DFT results

Q: What does r2SCAN+D3(BJ)-ATM give for platinum-site bismuth (Bi_{Pt}) (next to 6 Te) in Pt2Te3 (space group C2/m) (1-in-12 replacement)?
A: The density of states within about 0.4 eV of the Fermi energy is 0.366 states/eV per atom.

Task: estimate the LDA result for Pb substituting for Mg (site 5 of 7) in Mg14ZrAl (space group Amm2) (1 in 28).
Answer: density of states within about 0.4 eV of the Fermi energy 0.486 states/eV per atom